DFT results

Compound  Case  Theory  Remark  Vertical -1 → 0 transition level above the valence band maximum of orthorhombic Hf0.5Zr0.5O2 [eV]  Reorganisation energy released in charge state 0 after vertical charge transition from -1 [eV]  ΔQ = (Σ mi ΔR_i²)^½ between charge states 0 and -1 [amu^½ Å]
interstitial H near the orthorhombic Hf0.5Zr0.5O2(100)/amorphous Al2O3 interface  at a depth of 6.5 Å inside orthorhombic Hf0.5Zr0.5O2 measured from interface 1, with 1 O bond(s) in the +1 charge state and 1 Hf plus 1 Zr bonds in the -1 charge state  DFT-HSE06  one site in one model; a metastable level; the H stays a proton, with its electrons on the stack's own atoms; its depth differs with its charge; this method missed its lab check; includes rebonding  0.52  2.17  8.8